- wurtzite boron monoarsenide, under 4 GPa pressure: HSE theoretical band gap 1.79 eV; vs measured: BAs (F-43m) at ambient pressure: band gap = 1.8 eV (approximate value)